First-principles data

[r²SCAN] GeC2O6 (C222): conduction-band effective mass = 0.70 m0
[vdW-DF-C09] rhombohedral Sc3In2N5 (R-3m), uniaxial strain ε = -2% along [0001]: conduction-band effective mass = 0.38 m0
[PW91] cubic perovskite BTO, under +3.6% shear between [110] and [001]: conduction-band effective mass = 0.58 m0; vs experimental value: unstrained BaTiO3 (P4mm): electron mass = 6.5 m_e
[GGA-PBEsol] monoclinic zirconium dioxide, uniaxial strain ε = +1% along [001]: conduction-band effective mass = 1.52 m0
[GGA-PBE] tetragonal Ba2TiSnO6 (P4/mmm), uniaxial strain ε = +3% along [110]: conduction-band effective mass = 0.71 m0
[GGA-PBEsol] orthorhombic magnesium silicon nitride (Pna2_1), uniaxial strain ε = +1% along [100]: conduction-band effective mass = 0.35 m0
[GGA-PBE] RbCl (Pm-3m), -1% biaxial strain in the (110) plane: conduction-band effective mass = 0.37 m0; vs experimental value: unstrained RbCl (phase not stated): electron mass = 1.03 m_e (polaron mass, at 5 K or lower, cyclotron resonance)
[DFT-LDA] tetragonal BiCuSeO (P4/nmm), under biaxial strain of -1% in the (110) plane (remark: doubtful: the gap is so narrow that the bands may be inverted): conduction-band effective mass = 0.14 m0
[r²SCAN] tetragonal Ag2AlGaTe4 (I-4): conduction-band effective mass = 0.11 m0
[vdW-DF-C09] monoclinic SnGeBi4S8 (C2/m): conduction-band effective mass = 0.18 m0
[LAK] BiSb5Se9, ultrathin sheet, +2.4% in-plane uniaxial strain perpendicular to the shortest lattice vector, other dimensions fixed: conduction-band effective mass = 0.15 m0
[GGA-PBE] tetragonal scandium niobate (ScNbO4) (P-4m2) (remark: doubtful): conduction-band effective mass = 0.62 m0
[rev-vdW-DF2] MnPSe3 (R-3), +4.5% shear strain between [11-20] and [1-100] (remark: doubtful): conduction-band effective mass = 2.00 m0
[GGA-PBE] tin disulfide (SnS2), ultrathin sheet, biaxial strain ε_∥ = +2%: conduction-band effective mass = 0.41 m0
[GLLB-SC] Bi2Sb4Se6Te3, sheet, -1.2% biaxial strain in its plane: conduction-band effective mass = 0.13 m0
[GGA-PBEsol] hexagonal ZrSiC2 (P6_3mc): conduction-band effective mass = 0.22 m0
[r²SCAN] tetragonal PZO (PbZrO3) (P4mm): conduction-band effective mass = 0.33 m0
[r²SCAN] orthorhombic niobium(V) oxide (Nb2O5) (Pmmn), under biaxial strain of +0.75% in the (010) plane: conduction-band effective mass = 0.71 m0; vs experimental value: Nb2O5 (α): electron mass = 4 m_e (oxygen-deficient, n-type, Seebeck effect)
[LDA (VWN)] copper(I) bromide (CuBr), ultrathin sheet, in the unit cell of CuI: conduction-band effective mass = 0.42 m0
[GGA-PBE] orthorhombic Cd2SeSO8 (Amm2), under biaxial strain of +0.8% in the (001) plane: conduction-band effective mass = 0.41 m0
[GGA-PBE] orthorhombic GeSi2O6 (C222), under biaxial strain of -1.5% in the (001) plane, other dimensions fixed: conduction-band effective mass = 0.55 m0
[GGA-PBEsol] trigonal Cd5BeS3Se3 (P3m1): conduction-band effective mass = 0.10 m0
[GGA-PBEsol] beta-quartz silica, uniaxial strain ε = -1% along [0001]: conduction-band effective mass = 0.52 m0; vs experimental value: SiO2 (amorphous): electron mass = 0.5 m_e (film, tunnelling effective mass, thermally grown thin oxide, Fowler-Nordheim tunnelling)
[rev-vdW-DF2] W2Mo2Se7Te (Pm), -1.5% biaxial strain in the (100) plane (remark: doubtful): conduction-band effective mass = 0.53 m0
[DFT-LDA] c-boron arsenide: conduction-band effective mass = 0.29 m0
[r²SCAN+D3(BJ)] In5AlP6 (Cm), +1.5% uniaxial strain along [001]: conduction-band effective mass = 0.10 m0
[r²SCAN] monoclinic GeSi3O8 (C2): conduction-band effective mass = 0.58 m0
[DFT-LDA] orthorhombic Hf3SnO8 (Pmm2): conduction-band effective mass = 0.44 m0
[r²SCAN+D3(BJ)] trigonal Sn3S5Se (P3m1), under biaxial strain of -2.25% in the (0001) plane: conduction-band effective mass = 0.38 m0
[GGA-PBE] AgAlSSe (Cc), -1.5% biaxial strain in the (010) plane: conduction-band effective mass = 0.17 m0
[r²SCAN+rVV10] baddeleyite-type NbNO, under biaxial strain of -1.5% in the (001) plane: conduction-band effective mass = 0.89 m0
[GLLB-SC] cubic titanium dioxide (TiO2) (Fd-3m), under biaxial strain of -2.25% in the (110) plane, other dimensions fixed: conduction-band effective mass = 1.10 m0; vs experimental value: unstrained TiO2 (anatase, I41/amd): electron mass = 1 m_e (smallest effective mass, slightly oxygen-deficient)